Calculated properties

formula & symmetry & theory & lattice constant a [Å] & lattice constant b [Å] & lattice constant c [Å] & density [g/cm³] & mean distance to the nearest neighbour [Å] & mean distance from Mn to its 8 nearest neighbours [Å] \\
\hline
Mn$_2$WReTa$_4$ & No. 25 & r2SCAN meta-GGA & 3.129 & 4.444 & 8.856 & 16.23 & 2.660 & 2.686 \\